First-principles data

Calculations on V2BS (space group P63/mmc, #194) with PBE yield a G of 132 GPa and a Young's modulus of elasticity of 321 GPa.
With r2SCAN, we obtain for Sc2CoNi2Si5 (space group Ibam, #72) a G of 78 GPa and a Young's modulus of elasticity of 201 GPa.
Calculations on NbW2B6 (space group P6/mmm, #191) with r2SCAN yield a G of 138.7 GPa and a Young's modulus of elasticity of 363 GPa.
Calculations on Bi2SiO5 (space group Cmc21, #36) with r2SCAN+rVV10 yield a G of 53 GPa and a Young's modulus of elasticity of 133 GPa.
Calculations on Ta2CoNi2 (space group I4/mmm, #139) with r2SCAN yield a G of 76 GPa and a Young's modulus of elasticity of 206 GPa.
Calculations on Sr2Co2NiSi5 (space group P4mm, #99) with r2SCAN yield a G of 57 GPa and a Young's modulus of elasticity of 138 GPa.
Calculations on Tl2AgSbSe4 (space group I-42m) with r2SCAN+rVV10 yield a G of 12 GPa and a Young's modulus of elasticity of 31 GPa.
With r2SCAN, we obtain for RbNbS2 (space group P63/mmc, #194) a G of 47 GPa and a Young's modulus of elasticity of 117 GPa.